Computed values

Crystal, Space group, Case, Theory, Lowest Γ-point phonon frequency excluding acoustic modes (imaginary reported as negative) [1/cm]
wurtzite GaP, P63mc, +2% biaxial strain in the (0001) plane, GGA-PBE, 77.36